According to DFT-r2SCAN, the Si-Ta pair (Si_Hf–Ta_Hf) in ordered Hf0.5Zr0.5O2 in #7 (orthorhombic (polar), alternately stacked (001) planes of Hf and Zr, defect charge -1, C1 point symmetry) has a mean distance from Si to 3 O neighbours (for the defect's Si) of 1.768 Å and a net spin moment of 0 μB.
At the DFT-r2SCAN level, the C-Si pair (C_O–Si_Ga) in β-Ga2O3 (defect charge 0, O site with CN = 3 and Ga site with CN = 4, C1 point symmetry) shows a mean distance from Si to 3 O neighbours (for the defect's Si) of 1.675 Å, a bond length C-Si (at the defect) of 1.771 Å and a net spin moment of 1 μB.